Simulation summary

Compound	Symmetry	Case	Functional	Result
Cu₂MoB₄	Immm, orthorhombic	+0.75% axial strain in the [010] direction	r2SCAN	longest Cu–X distance (X = first-shell neighbor) 2.325 Å; mean strain normal to the load axis -0.198 %
Cu₁₂AgNiGe₂	Imm2, orthorhombic	-	r2SCAN	longest Cu–X distance (X = first-shell neighbor) 2.673 Å
CuPdTi₂Hf₂	Cmmm, orthorhombic	biaxially strained by -2.4% in the (001) plane	r2SCAN	longest Cu–X distance (X = first-shell neighbor) 3.062 Å; out-of-plane strain ε_⊥ for the (001) orientation 2.822 %
Cu₂GeS₃	Imm2, orthorhombic	-	r2SCAN	longest Cu–X distance (X = first-shell neighbor) 2.303 Å